Simulation summary

* a Ge dangling bond (backed by three Si) near the interface of SiO2 on relaxed Si0.75Ge0.25(001), 0.5 Å into the Si0.75Ge0.25 from interface 2, total charge +1, reaction: Ge-H + H on an anion → bare Ge + H2: DFT-r2SCAN (remark: one path at one site in one model; the same calculation in HSE06 missed its lab check) energy of the initial state relative to the neutral dangling bond alone, H2 in the gas and a hole at the valence edge of Si0.75Ge0.25 0.27 eV, energy of the transition state relative to the neutral dangling bond alone, H2 in the gas and a hole at the valence edge of Si0.75Ge0.25 0.60 eV, energy of the final state relative to the neutral dangling bond alone, H2 in the gas and a hole at the valence edge of Si0.75Ge0.25 0.36 eV